Simulation summary

| crystal | space group | case | functional | remark | result |
|---|---|---|---|---|---|
| HI adsorbed on TiN(100) exposing both N and Ti atoms | - | - | rev-vdW-DF2 | this method missed its lab check | adsorption energy, with more negative values meaning stronger binding -0.37 eV |
| amorphous SiO2 with 4.1 OH per nm² | - | tricarbonyl(trimethylenemethane)ruthenium adsorbed on a full inhibitor layer of (3-aminopropyl)triethoxysilane (bound by APTES + H* → SiC7H18NO2* + C2H6O; 1.4 per nm²), 1.45 nm² cell | r2SCAN+rVV10 | one patch of a glass that a learned potential made; the slab has a lower form | minimum interatomic distance between H of the adsorbed molecule and O of the substrate surface 2.33 Å; Ru height of the precursor above the pristine layer's top heavy atom 0.7 Å; net Bader charge on the adsorbed molecule -0.01 e |
| magnesium oxide | Fm-3m | N<sub>O</sub>–Vac<sub>Mg</sub>, ground-state configuration in each charge state | hybrid DFT (HSE06) | the supercell may bias an open shell's anisotropy; not checked against measurements | Fermi level above E<sub>V</sub> at which the stable charge state changes between -1 and -2, for a hydrostatic volume change of -1.5% 2.268 eV; Fermi level above E<sub>V</sub> at which the stable charge state changes between -1 and -2, for a hydrostatic volume change of +1.5% 2.201 eV; charge transition level ε(-1/-2) relative to the VBM at -2% biaxial strain in the (001) plane, most favorable defect orientation 2.257 eV; charge transition level ε(-1/-2) relative to the VBM at +2% biaxial strain in the (001) plane, most favorable defect orientation 2.167 eV; thermodynamic transition level (-1/-2) relative to the valence band maximum, uniaxial stress along [110] giving -1% strain, energetically preferred orientation 2.228 eV; thermodynamic transition level (-1/-2) relative to the valence band maximum, uniaxial stress along [110] giving +1% strain, energetically preferred orientation 2.218 eV |
| aqueous reaction with reactants HCl and Zr(OH)<sub>3</sub>(NH<sub>2</sub>) and products NH<sub>3</sub> and ZrCl(OH)<sub>3</sub> | - | in pure water, 1 M undissociated molecules, continuum solvation only | ωB97M-V/C-PCM//B3LYP-D4 | checked against only a few measurements | ΔG<sub>rxn</sub> at 25 °C -119.5 kJ/mol |
| a-Al<sub>2</sub>O<sub>3</sub> slab with 7.2 surface OH per nm² | - | MoOF4 adsorbed on a full inhibitor layer of acetylacetone (enol) (bound by Hacac + OH* → C5H7O2* + H2O; 3.6 per nm²), less one molecule per cell,, 1.11 nm² surface unit cell | transition-state theory on rev-vdW-DF2//r2SCAN+rVV10 | not checked against measurements; one patch of a glass that a learned potential made; the slab has a lower form; with estimated vibrations | E<sub>a</sub>(molecular desorption, 400 °C) in the Arrhenius rate law 0.90 eV; log10 of the rate coefficient for molecular desorption in s⁻¹ at 250 °C 9.3; log10 of the rate coefficient for molecular desorption in s⁻¹ at 400 °C 11.3; log10 of the rate coefficient for molecular desorption in s⁻¹ at 550 °C 12.5 |
| reaction Al(CH3CH(CH2)CH3)2(iPr-amd)* → Al(CH3CH(CH2)CH3)(iPr-amd)* + CH3CH(CH2)CH3* on Al-terminated θ-CuAl2(001) | - | iPr-amd: N,N'-diisopropylacetamidinate | harmonic transition-state theory on RPBE//rev-vdW-DF2 | the reactant is unbound in this method, so this means little | log10 of the forward rate coefficient in s⁻¹ at 200 °C -1.4; log10 of the forward rate coefficient in s⁻¹ at 300 °C 0.8; log10 of the forward rate coefficient in s⁻¹ at 400 °C 2.4 |
| surface reaction CH<sub>3</sub>CH<sub>2</sub>NHCH<sub>3</sub>_ads → CH<sub>3</sub>CHNHCH<sub>3</sub>_ads + H_ads on single-crystal Ru(10-15) | - | - | r2SCAN+rVV10//rev-vdW-DF2 | not checked against measurements | reaction energy with each species adsorbed separately -0.41 eV |
| YPd2Si | Pnma | r2SCAN structure, axes c < b < a | LAK + Boltzmann transport with a constant relaxation time | the same calculation in r2SCAN missed its lab check on Hall coefficients for a constant mean free path; so anisotropic that a polycrystal's value can lie far from the mean | ordinary low-field Hall coefficient R<sub>H</sub> for B ∥ a at 295 K (negative for electrons) -11.0 ×10⁻¹⁰ m³/C; ordinary low-field Hall coefficient R<sub>H</sub> for B ∥ b at 295 K (negative for electrons) 5.21 ×10⁻¹⁰ m³/C; initial slope dρ_H/dB of the ordinary Hall resistivity at 295 K for B ∥ c (negative if electron-like) -5.48 ×10⁻¹⁰ m³/C; orientationally averaged weak-field ordinary Hall coefficient at 295 K -3.77 ×10⁻¹⁰ m³/C |
| a-In–Ga–Zn–O with cation ratio In:Ga:Zn = 1:1:4 | - | Zn atom (bonded to 4 O; 2.79 Å from the defect) at an O vacancy (charge 0; the missing O was bonded to 4 Zn; nearest metals Zn at 1.7 Å, Zn at 1.8 Å, Zn at 2.0 Å, Zn at 2.1 Å and Zn at 2.8 Å) | DFT (r2SCAN) | not checked against measurements; a learned potential made the glass; with the core hole its sign may differ | Zn 1s XPS binding energy shift (initial-state approximation) referenced to the mean of all Zn sites in the defect-free film 0.43 eV; initial-state contribution to the Zn 1s binding energy shift, referenced to the same atom with no defect present 0.12 eV |
| a-In–Ga–Zn–O with cation ratio In:Ga:Zn = 1:2:1 | - | Ga atom (bonded to 4 O; to 5 O without the defect; 3.97 Å from the defect) at an O vacancy holding one H (charge +1; as H on metal; the missing O was bonded to 1 In, 2 Ga and 1 Zn; nearest metals Ga at 1.8 Å, Ga at 2.1 Å, In at 2.2 Å, Zn at 2.4 Å and Zn at 3.6 Å) | DFT (r2SCAN) | such values missed their lab check; a learned potential made the glass | ⁷¹Ga NMR quadrupolar coupling parameter C_Q -15.4 MHz; η<sub>Q</sub> 0.81 |
| amorphous InGaZnO4 (cooled at 3 K/ps) | - | In atom (bonded to 5 O; 3.43 Å from the defect) at interstitial H (charge +1; as a hydroxyl; nearest metals Ga at 2.5 Å, Ga at 2.5 Å, In at 2.7 Å, In at 2.7 Å and In at 3.0 Å) | DFT (r2SCAN) | such values missed their lab check, which had only other elements; a learned potential made the glass | ¹¹⁵In NQCC (C_Q) 309 MHz; η<sub>Q</sub> 0.24 |
| CHC(CH)N adsorbed on Si-terminated CoSi2(111) precovered with 16.1 Si per nm² | - | 1.12 nm² cell | rev-vdW-DF2 | - | q<sub>ads</sub> (Bader) -2.99 e; Δφ on adsorption -0.27 eV; highest unscaled harmonic adsorbate frequency ω<sub>max</sub> 3157 cm⁻¹ |
| carbon | Fd-3m | Mg<sub>i</sub> | r2SCAN with HSE06 band edges | the carriers may be the host's own; a lower state may be missing; the host's gap may be too narrow | (0/+) defect level above the top of the valence band 3.10 eV; (0/+) defect level below the bottom of the conduction band 2.20 eV |
| lanthanum disilicide | I4<sub>1</sub>/amd | off-center substitutional Cl at the La site | LAK + defect scattering theory | not checked against measurements; another form has nearly the same energy | average residual resistivity per at.% over crystal directions, dilute limit 22.7 μΩ cm per at.% |
| gold | Fm-3m | Ar<sub>Au</sub> | DFT (r2SCAN) | - | Ω<sub>rel</sub> (supercell size: 216 sites) 10.7 Å³; shortest defect–Au distance 3.02 Å; Bader charge of the Ar defect atom -0.05 e |
| SiH<sub>3</sub>OH(ads) on Mo(321) | - | - | rev-vdW-DF2 | some starts fell apart, so it may be short-lived | minimum adsorbate–surface O–Mo distance 2.24 Å; minimum adsorbate–surface Si–Mo distance 2.52 Å; minimum adsorbate–surface H–Mo distance 1.82 Å; oxygen–hydrogen bond length in the adsorbate 0.98 Å; oxygen–silicon bond length in the adsorbate 1.79 Å; longest Si-H bond length in the adsorbate 1.76 Å |